{"formula": "pristine monoclinic HfO2(001)", "case": "surface Hf atom (bonded to 6 O, and to F of the adsorbate; 1.2 Å below the adsorbate-free surface's top heavy atom) beside reacted XeF2 (split into Xe (on Hf) and 2 × F (on Hf)), 0.95 nm⁻² coverage", "xc": "r²SCAN ΔSCF on r²SCAN+rVV10 geometries", "remark": "its lab check passed, but had no case like this; the surface is metastable, as it has a lower form; other products may be lower; less sure for a transition metal in a compound", "XPS chemical shift of Hf 4f7/2 from the substrate component [eV]": -0.01, "initial-state term of ΔE_B(Hf 4f7/2) relative to the substrate line [eV]": -0.21, "final-state (screening) contribution to the Hf 4f7/2 binding energy shift from the substrate line [eV]": 0.20}